Computed values

With r²SCAN+rVV10, we obtain for MgCp2 adsorbed on α-cristobalite SiO2(101) with 4.9 F per nm² (coverage 0.61 per nm², intact) a shortest nonbonded distance from adsorbate H to surface Si of 2.96 Å and a largest change in Mg-C bond length on adsorption of 0.025 Å.